* orthorhombic Li3Ti3Ir3Sn2Si (No. 44): WC (remark: doubtful: it includes the strain energy of another functional's geometry) energy of mixing from LiTiIrSn and LiTiIrSi in the F-43m structure 5.775 meV/atom